First-principles data

[r2SCAN] orthorhombic Au3La4Ge [Pmm2] (remark: the magnetic order is undecided): magnetic moment = 0.04 μB per atom
[r2SCAN] monoclinic SnZnLa2O6 [P2_1/c], (11-3)-oriented surface: surface energy per unit area = 1.18 J m-2
[DD-r²SCANH with spin-orbit coupling] trigonal barium zincate [P3_121]: DD-r²SCANH direct–fundamental gap difference Eg,dir − Eg = 0.02 eV
[r2SCAN] triclinic La2Si3 [P-1]: E_f = -0.71 eV atom⁻¹
[r2SCAN] cubic AlCa3O [Pm-3m]: V/N = 22.4 Å³ per atom
[r²SCAN+rVV10] orthorhombic Be2CdS3 [Fdd2]: electron effective mass = 0.43 m₀
[r2SCAN] tetragonal Sn2Co2Th [P4/nmm]: E_f = -0.26 eV atom⁻¹
[r2SCAN] orthorhombic perovskite lanthanum gallate, (100)-oriented surface: surface energy per unit area = 1.31 J m-2
[r2SCAN] cubic PtCo7Si16 [Fm-3m], dilute solid solution of platinum: solution energy E_sol of the solute = -1.43 eV, dopant ΔH_sol at saturation = -0.02 eV, solute misfit volume ΔV = 9.1 Å3
[r2SCAN] orthorhombic TcMoHf [Imma], (010)-oriented surface: surface energy per unit area = 2.81 J m-2
[r²SCAN+rVV10] LaTh2As3 [Immm], (010) surface: work function = 3.01 eV
[r²SCAN+U] rhombohedral IrNiMg2O6 [R3]: E_f = -1.80 eV atom⁻¹